First-principles data

formula	space group	theory	result
Mg3NiAg2	P4/mmm	r²SCAN	Mg–Ni nearest-neighbor distance 2.66 Å; Mg–Ag nearest-neighbor distance 2.84 Å
Ba2PtZn6Al	R-3m	r²SCAN	Pt–Zn nearest-neighbor distance 2.46 Å; Zn–Al nearest-neighbor distance 2.60 Å; Ba–Zn nearest-neighbor distance 3.46 Å
La3Rh2Ga4	C2/m	r²SCAN	Rh–Ga nearest-neighbor distance 2.50 Å; La–Rh nearest-neighbor distance 3.05 Å; La–Ga nearest-neighbor distance 3.19 Å
LaZn2Al6	P4/mmm	r²SCAN	nearest-neighbour spacing d(Zn–Zn) 2.52 Å; Zn–Al nearest-neighbor distance 2.60 Å; nearest-neighbour spacing d(Al–Al) 2.86 Å; La–Zn nearest-neighbor distance 3.17 Å